First-principles data

Calculations on an unsupported 12-cation-layer Hf₀.₅Zr₀.₅O₂ (110) slab cleaved from the monoclinic P21/c phase (Hf and Zr in alternate planes, bare) with r2SCAN+rVV10 (remark: not checked against measurements) yield a vertical distance from cation layer 7 to cation layer 8, counted from the face where the vacuum level is higher of 1.495 Å, a vertical distance from cation layer 8 to cation layer 9, counted from the face where the vacuum level is higher of 2.143 Å, a vertical distance from cation layer 9 to cation layer 10, counted from the face where the vacuum level is higher of 1.447 Å, a vertical distance from cation layer 10 to cation layer 11, counted from the face where the vacuum level is higher of 2.257 Å and a vertical distance from cation layer 11 to cation layer 12, counted from the face where the vacuum level is higher of 1.272 Å.
With r2SCAN+rVV10, we obtain for a freestanding HfO₂ membrane with (001) faces and 8 cation layers, derived from the polar oIII polymorph (Pca2_1) (polar axis c, with 2 H2O taken up on each face per 26 Å² cell, faces named by its polarization as cut) (remark: not checked against measurements; the film left that phase as it relaxed, and what it became depends on the search) an interlayer spacing between cation layers 7 and 8 (numbered from the positively polarized surface) of 2.781 Å.